Simulation summary

Formula & System & Functional & Remark & Reactant adsorption energy (negative if bound) [eV] & E_rxn of the product vs. separated reactants [eV] \\
\hline
otherwise passivated Si(001)-(2×1):Cl surface & reaction BCl3(g) → BCl2* + Cl* (dissociative adsorption) at the two atoms of one dimer (bare Si and bare Si), 2.36 nm² cell & HSE06-D3(BJ)//r²SCAN+rVV10 & not checked against measurements & -0.41 & -2.35 \\